alpha-quartz O₂Si, vacancy–hydrogen defect pair (V(Si)–Hᵢ), charge +1, spin 1, about C1 symmetry, nucleus: H with 1 O at 0.96 Å, part of the defect, 2.85 Å from the atom with the most spin / HSE / principal ¹H hyperfine value (smallest in size) -3.67 MHz / principal ¹H hyperfine value (middle in size) -4.27 MHz / principal ¹H hyperfine value (largest in size) 7.55 MHz
monoclinic HfO₂, vacancy–hydrogen defect pair (V(O)–Hᵢ), charge -2, spin 1/2, on the O site with 4 Hf at a mean 2.20 Å, about C1 symmetry, nucleus: H with 3 Hf at 1.96 to 2.49 Å and 1 O at 2.21 Å, part of the defect, 3.56 Å from the atom with the most spin / HSE / principal ¹H hyperfine value (smallest in size) 1.00 MHz / principal ¹H hyperfine value (middle in size) 1.48 MHz / principal ¹H hyperfine value (largest in size) 7.64 MHz